Calculated properties

When K₂Zn(N₃)₄ (space group P-4, #81) is calculated with hybrid DFT (HSE06), the theoretical Eg^dir is 5.33 eV.

We ran r2SCAN with independent particles and r2SCAN's gap, at 589 nm on HgHfF₆ (space group I4/m, #87) (gap: own, wavelength: 589, thickness: 500) and found that its index of refraction at λ = 589 nm (if hν is below the direct bandgap) is 1.53 and its refractive-index anisotropy Δn at 589 nm (when below the direct energy gap) is 0.000.

When SrSnGeSe₃S (space group Ama2, #40) is calculated with DFT (r2SCAN), the theoretical energy gap is 1.5 eV.

We ran anisotropic Eliashberg theory in PBEsol on BaTl₂ (space group Imma, #74) and found that its anisotropic Eliashberg Tc is 0.0 K.